Relaxed structures from a DFT study of interstitial Li at the threading mixed (a+c) dislocation in AlN (P63mc)

They can include metastable forms and reference structures, such as a clean host or a free molecule. Learned potentials proposed many of the starting structures, and made any amorphous part.

The defect in the dipole's cell (Al336LiN336, net moment 1 μB), relaxed in r2SCAN:
673
Lattice="18.421 -18.8895 1.8583 18.7425 18.8895 -2.6399 0 0 9.9566" pbc="T T T"
N 22.901 11.656 -1.533
Al 27.483 7.235 -1.406
N 16.729 11.739 -1.443
N 19.844 11.698 -1.403
Al 25.937 9.855 -1.264
N 21.585 14.377 -1.251
Al 13.507 9.932 -1.167
N 18.522 14.421 -1.185
N 15.428 14.489 -1.199
Al 24.432 7.208 -1.079
Al 26.065 4.576 -1.048
Al 15.111 7.204 -1.004
Al 22.877 9.872 -0.991
Al 24.467 12.522 -1.007
Al 18.259 7.216 -0.882
Al 21.366 7.203 -0.908
Al 16.663 9.92 -0.926
Al 19.791 9.896 -0.877
Al 15.186 12.66 -0.87
N 20.412 17.102 -0.933
N 17.335 17.16 -0.888
Al 27.894 2.02 -0.773
Al 16.83 4.518 -0.803
Al 19.953 4.521 -0.775
Al 23.032 4.52 -0.848
Al 18.32 12.603 -0.755
Al 21.417 12.571 -0.8
Al 24.84 1.849 -0.69
Al 34.522 1.021 -0.584
Al 31.411 1.249 -0.632
Al 18.672 1.822 -0.589
Al 21.759 1.821 -0.617
Al 29.605 -0.52 -0.541
Al 17.017 15.339 -0.499
Al 20.105 15.289 -0.53
Al 26.667 -0.818 -0.436
N 31.87 4.685 -0.289
Al 18.925 18.015 -0.222
Al 9.443 0.454 -0.069
Al 33.411 3.716 -0.07
N 7.092 4.409 -0.016
Al 28.706 -3.477 0.126
Al 6.559 0.78 0.066
Al 3.507 0.87 0.085
Al 13.174 -3.682 0.234
N 28.971 4.646 0.331
N 8.824 7.08 0.283
Al 5.429 3.535 0.395
N 10.383 9.864 0.406
N 30.573 -4.261 0.544
N 10.371 4.265 0.471
N 27.433 7.252 0.474
Al 30.408 -6.181 0.64
N 8.723 -4.669 0.64
Al 8.619 3.429 0.601
N 11.961 7.105 0.64
N 25.895 9.882 0.62
Al 11.764 -6.375 0.711
Al 30.545 3.894 0.74
Al 7.184 6.197 0.692
N 13.53 9.908 0.748
N 7.175 -7.278 0.799
N 26.049 4.558 0.833
N 24.411 7.211 0.808
Al 29.011 6.404 0.892
N 15.128 7.186 0.91
N 22.85 9.89 0.901
N 24.414 12.562 0.88
Al 10.253 -9.023 0.981
Al 10.275 -3.876 1.006
N 32.682 -1.559 1.029
N 13.674 4.41 0.957
N 23.037 4.51 1.044
Al 10.356 6.115 1.03
N 18.267 7.211 1.022
N 21.362 7.203 0.987
Al 27.468 9.007 1.046
N 16.666 9.927 0.983
N 19.78 9.907 1.022
N 15.161 12.663 1.034
N 27.935 1.949 1.111
N 16.85 4.496 1.105
N 19.968 4.509 1.126
N 18.293 12.622 1.148
N 21.378 12.599 1.097
Al 8.745 -6.417 1.21
N 5.834 -4.578 1.181
Al 32.291 -3.411 1.187
N 24.856 1.828 1.207
Al 11.93 8.957 1.173
N 29.56 -0.563 1.34
N 34.515 1.045 1.318
N 31.426 1.366 1.264
N 12.498 1.612 1.325
N 15.6 1.765 1.307
N 18.692 1.804 1.313
N 21.778 1.805 1.283
Al 25.979 6.345 1.309
Al 13.551 11.728 1.349
Al 27.62 3.742 1.39
Al 13.554 6.255 1.41
Al 24.408 8.984 1.377
N 20.037 15.325 1.367
N 16.931 15.361 1.397
N 7.801 -1.97 1.507
N 20.503 -0.903 1.512
N 23.578 -0.896 1.485
N 26.633 -0.828 1.454
Al 12.155 3.44 1.535
Al 22.925 6.307 1.544
Al 15.083 9.01 1.462
N 4.74 -1.835 1.626
N 11.317 -1.331 1.633
N 14.344 -0.993 1.63
N 17.425 -0.915 1.558
Al 24.608 3.636 1.631
Al 16.714 6.313 1.597
Al 19.836 6.314 1.635
Al 18.223 9.015 1.594
Al 21.333 8.991 1.563
Al 16.699 11.731 1.637
Al 22.915 11.652 1.557
N 22.323 -14.389 1.718
N 19.21 -14.334 1.743
Al 7.393 -3.75 1.74
N 19.22 -3.611 1.737
N 22.301 -3.615 1.699
N 25.396 -3.593 1.719
Al 34.289 -0.788 1.697
Al 15.316 3.584 1.711
Al 21.542 3.614 1.744
Al 19.835 11.688 1.677
N 18.867 18.055 1.674
Al 31.32 -0.532 1.81
N 9.414 0.486 1.793
Al 26.457 1.002 1.849
Al 18.445 3.616 1.769
N 33.384 3.785 1.799
Al 21.559 14.358 1.831
Al 15.247 14.481 1.783
N 16.152 -14.265 1.905
N 20.926 -11.687 1.872
N 24.07 -11.743 1.921
N 22.534 -9.025 1.917
N 20.92 -6.317 1.856
N 24.038 -6.327 1.877
N 16.161 -3.632 1.856
Al 23.358 0.922 1.916
Al 29.576 1.364 1.908
Al 18.465 14.397 1.879
Al 18.857 -17.968 1.985
N 17.83 -11.644 1.978
N 19.419 -8.992 1.952
N 25.674 -9.046 2.025
N 17.83 -6.307 1.952
N 27.184 -6.301 2.019
Al 4.412 -3.643 2.004
N 28.502 -3.466 2.01
N 6.566 0.819 1.955
Al 14.122 0.836 2.005
N 3.521 0.898 1.984
Al 17.188 0.9 1.982
Al 20.27 0.91 1.959
N 16.335 -8.979 2.131
N 13.147 -3.758 2.1
Al 25.159 -1.762 2.143
Al 28.234 -1.603 2.144
Al 33.039 2.001 2.061
Al 20.376 17.078 2.14
Al 20.733 -15.294 2.23
N 14.771 -6.341 2.183
Al 19 -1.8 2.193
Al 22.075 -1.797 2.154
Al 11.173 0.523 2.177
Al 17.292 17.128 2.179
Al 17.667 -15.246 2.32
N 14.764 -11.605 2.254
Al 15.936 -1.823 2.276
Al 9.488 -1.487 2.339
Al 6.353 -1.017 2.293
N 5.451 3.57 2.303
Al 22.465 -12.62 2.424
Al 17.723 -4.506 2.443
Al 20.782 -4.507 2.354
Al 23.872 -4.502 2.352
Al 26.967 -4.454 2.435
Al 12.895 -1.969 2.395
Al 3.258 -0.922 2.364
Al 19.368 -12.579 2.459
Al 20.97 -9.905 2.504
Al 24.086 -9.94 2.537
N 13.262 -8.973 2.451
Al 19.389 -7.201 2.514
Al 22.482 -7.218 2.47
N 30.38 -6.3 2.524
N 8.638 3.439 2.494
N 30.413 3.718 2.506
Al 17.891 -9.879 2.619
Al 25.609 -7.217 2.554
N 11.712 -6.343 2.59
N 7.209 6.213 2.601
Al 16.313 -12.533 2.653
N 11.721 -11.597 2.674
Al 27.223 -9.976 2.718
Al 16.335 -7.203 2.689
Al 14.71 -4.552 2.65
Al 8.196 1.595 2.656
Al 5.115 1.742 2.671
Al 2.036 1.803 2.686
Al 28.734 -7.203 2.809
Al 30.312 -4.35 2.801
N 10.146 -3.658 2.776
Al 31.958 4.609 2.824
N 28.953 6.364 2.772
Al 14.834 -9.854 2.884
N 10.202 -8.996 2.861
N 27.421 8.98 2.929
Al 13.293 -12.478 3.049
Al 13.291 -7.21 3.012
Al 7.094 4.369 3.049
N 10.41 6.118 2.954
N 8.688 -6.361 3.088
Al 11.703 -4.556 3.106
N 32.144 -3.455 3.089
N 11.958 8.952 3.096
N 25.925 6.313 3.195
Al 11.784 -9.855 3.271
N 27.521 3.672 3.254
N 13.581 6.243 3.321
Al 8.789 7.066 3.35
N 24.37 8.968 3.266
N 13.543 11.762 3.256
N 12.137 3.45 3.427
N 22.884 6.284 3.438
N 15.093 9.018 3.376
N 22.898 11.657 3.446
Al 10.261 -7.25 3.455
N 24.543 3.598 3.523
Al 29.088 4.619 3.451
N 16.708 6.304 3.502
N 19.811 6.3 3.535
N 18.217 9.021 3.498
N 21.313 8.985 3.459
Al 10.328 9.848 3.498
N 16.702 11.764 3.547
N 7.288 -3.663 3.605
N 34.222 -0.773 3.582
N 15.295 3.564 3.618
N 21.494 3.584 3.643
Al 10.409 4.29 3.556
Al 27.483 7.235 3.573
N 19.837 11.701 3.577
N 31.288 -0.559 3.683
N 18.411 3.592 3.673
Al 11.94 7.118 3.7
Al 25.936 9.854 3.714
N 21.581 14.377 3.724
N 15.343 14.561 3.732
Al 8.84 -4.626 3.759
N 23.307 0.887 3.817
N 26.404 0.968 3.752
N 29.527 1.308 3.797
Al 13.493 9.93 3.819
N 18.513 14.423 3.779
N 18.866 -17.943 3.886
Al 7.221 -7.259 3.897
N 4.337 -3.596 3.894
N 14.095 0.801 3.9
N 17.152 0.867 3.881
N 20.224 0.877 3.86
N 33.02 2.043 3.94
Al 26.063 4.58 3.93
Al 24.431 7.209 3.899
N 25.114 -1.794 4.048
N 28.181 -1.622 4.025
Al 13.649 4.454 4.018
Al 15.108 7.204 3.976
Al 16.651 9.932 4.049
Al 22.875 9.873 3.987
Al 24.466 12.522 3.971
N 20.41 17.105 4.041
N 20.747 -15.269 4.133
N 18.955 -1.834 4.092
N 22.029 -1.83 4.055
Al 32.615 -1.709 4.068
N 11.153 0.554 4.052
Al 23.028 4.524 4.13
Al 18.255 7.22 4.096
Al 21.364 7.205 4.07
Al 19.788 9.898 4.1
Al 15.142 12.704 4.093
N 17.334 17.176 4.085
N 17.668 -15.221 4.215
N 15.893 -1.862 4.171
N 9.428 -1.378 4.239
N 6.292 -0.96 4.195
Al 27.885 2.026 4.195
Al 16.829 4.518 4.175
Al 19.95 4.523 4.204
Al 18.313 12.608 4.223
Al 21.415 12.572 4.178
N 22.475 -12.599 4.326
Al 5.843 -4.598 4.28
N 17.674 -4.536 4.336
N 20.738 -4.533 4.253
N 23.82 -4.528 4.257
N 26.868 -4.496 4.318
N 12.874 -2.024 4.273
N 3.198 -0.875 4.263
Al 31.4 1.227 4.332
Al 24.826 1.861 4.287
N 19.365 -12.562 4.354
N 20.961 -9.9 4.403
N 24.091 -9.938 4.444
N 19.358 -7.213 4.409
N 22.462 -7.23 4.372
Al 34.486 0.981 4.375
Al 12.499 1.679 4.396
Al 15.582 1.796 4.382
Al 18.669 1.823 4.39
Al 21.752 1.824 4.361
Al 20.107 15.291 4.442
N 16.295 -12.512 4.538
N 17.867 -9.874 4.511
N 25.596 -7.234 4.465
N 14.645 -4.589 4.534
Al 29.558 -0.501 4.459
N 8.144 1.663 4.547
Al 17.038 15.353 4.456
Al 17.38 -17.031 4.613
N 27.237 -9.995 4.637
N 16.289 -7.218 4.578
Al 7.745 -2.043 4.607
Al 17.406 -0.891 4.636
Al 20.478 -0.884 4.591
Al 23.546 -0.871 4.564
Al 26.592 -0.769 4.552
N 1.989 1.845 4.584
N 5.074 1.791 4.569
N 28.695 -7.263 4.707
N 29.885 -4.517 4.679
Al 28.323 -3.416 4.712
Al 4.705 -1.866 4.703
Al 11.287 -1.211 4.729
Al 14.33 -0.951 4.707
N 31.872 4.675 4.688
Al 19.244 -14.371 4.826
Al 22.341 -14.419 4.794
N 14.794 -9.862 4.769
Al 19.2 -3.594 4.818
Al 22.262 -3.596 4.78
Al 25.322 -3.564 4.816
Al 18.933 18.021 4.757
N 13.247 -12.499 4.926
N 13.233 -7.238 4.895
Al 20.906 -6.306 4.934
Al 24.003 -6.312 4.947
Al 16.157 -3.606 4.943
Al 9.441 0.455 4.91
Al 33.41 3.699 4.905
Al 16.209 -14.309 4.996
Al 24.062 -11.756 4.991
Al 20.938 -11.702 4.951
Al 19.428 -8.992 5.034
Al 22.525 -9.024 4.992
Al 17.833 -6.296 5.037
N 11.617 -4.636 4.973
Al 6.556 0.78 5.044
N 7.094 4.414 4.965
Al 17.863 -11.66 5.065
Al 25.648 -9.044 5.092
Al 27.112 -6.26 5.086
Al 3.5 0.87 5.063
N 11.736 -9.879 5.151
Al 16.361 -8.979 5.22
Al 30.256 -6.331 5.224
Al 13.172 -3.682 5.213
Al 14.819 -11.629 5.349
N 10.203 -7.282 5.334
Al 14.791 -6.322 5.278
N 28.983 4.638 5.312
N 8.83 7.1 5.269
Al 5.429 3.538 5.374
N 10.393 9.93 5.414
Al 13.306 -8.987 5.547
N 10.372 4.272 5.452
N 27.436 7.248 5.452
N 8.721 -4.669 5.619
Al 8.62 3.434 5.581
N 11.961 7.125 5.618
N 25.897 9.88 5.599
Al 11.763 -6.375 5.69
Al 30.555 3.866 5.719
Al 7.189 6.207 5.673
N 13.511 9.979 5.736
Al 11.783 -11.626 5.772
N 7.173 -7.278 5.777
N 26.05 4.558 5.81
N 24.411 7.21 5.786
N 13.673 4.417 5.935
Al 29.016 6.397 5.869
N 15.12 7.204 5.888
N 22.852 9.888 5.879
N 24.418 12.56 5.858
Al 10.253 -9.023 5.959
Al 10.274 -3.877 5.983
N 32.694 -1.512 5.988
N 23.037 4.51 6.023
Al 10.359 6.127 6.009
N 18.265 7.214 5.999
N 21.362 7.202 5.965
Al 27.47 9.004 6.023
N 16.663 9.936 5.955
N 19.781 9.905 6
N 15.169 12.724 6.01
N 27.935 1.952 6.083
N 16.848 4.501 6.083
N 19.967 4.51 6.104
N 18.304 12.626 6.127
N 21.384 12.598 6.074
Al 8.745 -6.417 6.188
N 5.833 -4.577 6.159
N 31.42 1.4 6.226
N 24.855 1.832 6.187
Al 11.93 8.984 6.154
N 29.562 -0.532 6.333
N 34.512 1.071 6.279
N 12.498 1.615 6.303
N 15.599 1.767 6.285
N 18.691 1.805 6.292
N 21.776 1.806 6.262
Al 25.98 6.345 6.287
Al 13.522 11.821 6.316
N 20.083 15.329 6.34
N 26.619 -0.806 6.444
Al 27.621 3.743 6.364
Al 13.552 6.264 6.389
Al 15.076 9.034 6.438
Al 24.409 8.983 6.355
N 17.069 15.385 6.358
N 17.33 -16.995 6.507
Al 29.98 -4.239 6.51
Al 32.531 -3.253 6.542
N 7.801 -1.969 6.485
N 17.424 -0.915 6.536
N 20.501 -0.903 6.492
N 23.572 -0.893 6.463
Al 12.156 3.443 6.513
Al 22.925 6.307 6.522
Al 21.334 8.989 6.542
Al 22.919 11.649 6.534
N 28.369 -3.383 6.639
N 4.739 -1.834 6.603
N 11.317 -1.33 6.611
N 14.344 -0.992 6.609
Al 24.608 3.638 6.612
Al 16.71 6.32 6.574
Al 19.835 6.315 6.613
Al 18.221 9.017 6.572
Al 16.703 11.732 6.605
N 22.321 -14.389 6.698
N 19.205 -14.339 6.721
Al 7.392 -3.75 6.718
N 19.218 -3.611 6.717
N 22.297 -3.614 6.683
N 25.387 -3.581 6.726
Al 34.315 -0.745 6.672
Al 15.316 3.587 6.69
Al 18.443 3.618 6.747
Al 21.541 3.615 6.723
Al 19.842 11.683 6.655
N 18.906 18.067 6.653
N 20.919 -6.318 6.835
N 16.16 -3.632 6.835
Al 31.327 -0.498 6.781
N 9.414 0.488 6.772
Al 26.46 1.016 6.84
N 33.383 3.793 6.778
Al 21.585 14.355 6.811
N 16.148 -14.273 6.881
N 20.925 -11.689 6.851
N 24.073 -11.738 6.901
N 19.419 -8.994 6.931
N 22.536 -9.023 6.897
N 17.829 -6.308 6.931
N 24.035 -6.322 6.855
N 6.566 0.82 6.934
Al 20.269 0.91 6.939
Al 23.358 0.924 6.895
Al 29.578 1.39 6.898
Al 18.54 14.395 6.869
Al 15.498 14.496 6.873
Al 18.842 -17.976 6.961
N 17.829 -11.646 6.957
N 25.681 -9.029 7.005
N 27.176 -6.239 7.002
Al 4.412 -3.643 6.98
Al 14.122 0.837 6.983
N 3.52 0.9 6.961
Al 17.188 0.901 6.96
Al 33.039 2.013 7.047
N 16.335 -8.98 7.109
N 13.147 -3.758 7.079
Al 22.075 -1.796 7.137
Al 25.157 -1.75 7.131
Al 28.241 -1.594 7.09
Al 20.401 17.078 7.122
Al 20.73 -15.296 7.208
N 14.764 -11.609 7.233
N 14.771 -6.342 7.161
N 30.329 -6.024 7.246
Al 18.999 -1.8 7.173
Al 11.173 0.524 7.155
Al 17.345 17.146 7.164
Al 17.66 -15.258 7.295
Al 20.782 -4.508 7.335
Al 23.876 -4.5 7.34
Al 15.936 -1.822 7.254
Al 9.488 -1.486 7.317
Al 6.354 -1.016 7.271
Al 3.26 -0.921 7.341
N 5.453 3.574 7.281
Al 19.367 -12.582 7.437
Al 22.467 -12.618 7.403
N 13.262 -8.975 7.43
Al 22.485 -7.216 7.448
Al 17.722 -4.506 7.422
Al 27.013 -4.394 7.438
Al 12.894 -1.968 7.373
Al 20.971 -9.905 7.483
Al 24.093 -9.932 7.515
Al 19.39 -7.202 7.492
Al 25.622 -7.195 7.53
N 8.639 3.442 7.474
N 30.411 3.714 7.491
Al 16.312 -12.538 7.63
Al 17.891 -9.881 7.597
N 11.713 -6.344 7.568
Al 14.71 -4.553 7.629
Al 8.196 1.597 7.634
Al 5.116 1.744 7.648
N 7.218 6.226 7.581
N 11.723 -11.6 7.651
Al 27.233 -9.943 7.708
Al 16.335 -7.204 7.668
Al 2.037 1.806 7.663
N 28.953 6.363 7.75
N 10.203 -8.998 7.84
Al 28.787 -7.073 7.765
N 10.148 -3.659 7.753
Al 31.955 4.612 7.802
Al 14.834 -9.857 7.862
N 10.416 6.126 7.931
N 27.422 8.98 7.906
Al 13.293 -12.486 8.025
Al 13.292 -7.211 7.99
Al 7.096 4.375 8.027
N 8.69 -6.363 8.066
Al 11.704 -4.556 8.084
N 11.978 8.96 8.068
Al 11.785 -9.858 8.249
N 27.521 3.664 8.232
N 25.927 6.31 8.174
N 24.371 8.966 8.244
N 13.571 11.792 8.248
N 32.588 -3.234 8.346
N 13.583 6.246 8.299
Al 8.801 7.085 8.325
N 15.104 9.019 8.346
Al 10.263 -7.252 8.433
N 12.137 3.453 8.404
Al 29.083 4.62 8.427
N 22.886 6.282 8.417
N 21.316 8.983 8.437
N 24.548 3.591 8.504
Al 10.409 4.294 8.532
N 16.71 6.303 8.479
N 19.814 6.297 8.513
N 18.224 9.013 8.475
Al 10.38 9.907 8.453
N 7.295 -3.664 8.582
N 34.32 -0.69 8.562
N 31.348 -0.516 8.649
N 15.296 3.565 8.596
N 21.497 3.582 8.621
Al 8.844 -4.627 8.736
Li 31.168 -4.381 8.727
N 26.429 0.947 8.742
N 18.412 3.591 8.651
Al 11.944 7.124 8.679
N 20.23 0.876 8.839
N 23.318 0.881 8.797
N 29.537 1.308 8.786
N 18.864 -17.938 8.862
Al 7.224 -7.261 8.875
N 4.353 -3.596 8.87
N 14.097 0.802 8.878
N 17.154 0.867 8.859
N 33.035 2.062 8.931
N 22.051 -1.83 9.037
N 25.156 -1.798 9.031
N 28.287 -1.727 9.007
N 11.155 0.554 9.03
Al 13.65 4.455 8.996
N 20.748 -15.266 9.11
N 15.897 -1.862 9.15
N 18.964 -1.834 9.071
Al 32.748 -1.553 9.106
N 17.668 -15.215 9.189
N 20.764 -4.53 9.233
N 23.898 -4.523 9.243
N 9.432 -1.379 9.218
N 6.3 -0.96 9.173
N 3.214 -0.873 9.24
N 19.367 -12.558 9.332
N 22.48 -12.594 9.305
Al 5.853 -4.6 9.257
N 17.684 -4.535 9.314
N 12.876 -2.024 9.251
N 20.967 -9.896 9.382
N 24.106 -9.925 9.423
N 19.367 -7.21 9.387
N 22.483 -7.221 9.352
N 25.651 -7.206 9.444
N 27.147 -4.437 9.372
Al 12.5 1.68 9.374
Al 15.584 1.796 9.36
N 16.296 -12.509 9.516
N 17.87 -9.872 9.489
N 14.649 -4.588 9.512
Al 23.575 -0.877 9.544
N 8.146 1.662 9.524
N 5.078 1.791 9.547
Al 17.382 -17.021 9.588
N 27.267 -9.954 9.619
N 16.292 -7.217 9.556
Al 7.75 -2.045 9.585
Al 17.412 -0.892 9.614
Al 20.49 -0.887 9.569
N 2 1.85 9.562
N 14.795 -9.861 9.747
N 28.874 -7.111 9.703
Al 4.716 -1.867 9.682
Al 11.289 -1.211 9.707
Al 14.333 -0.951 9.685
Al 19.245 -14.367 9.803
Al 22.343 -14.416 9.771
Al 19.214 -3.594 9.796
Al 22.303 -3.598 9.755
Al 25.438 -3.562 9.784
N 13.246 -12.497 9.903
Al 20.94 -11.699 9.929
N 13.234 -7.238 9.874
Al 20.918 -6.305 9.913
Al 24.035 -6.307 9.929
Al 16.163 -3.607 9.921
Al 16.209 -14.305 9.975
Al 17.865 -11.658 10.043
Al 24.067 -11.749 9.969
Al 19.432 -8.99 10.012
Al 22.533 -9.018 9.97
Al 17.838 -6.295 10.015
N 11.618 -4.636 9.951
N 11.736 -9.879 10.13
Al 25.664 -9.028 10.073
Al 27.197 -6.253 10.071
Al 16.363 -8.978 10.198
Al 14.819 -11.628 10.326
N 10.203 -7.282 10.312
Al 14.793 -6.322 10.256
Al 13.306 -8.986 10.525
Al 11.782 -11.626 10.751
N 17.353 -16.972 11.487
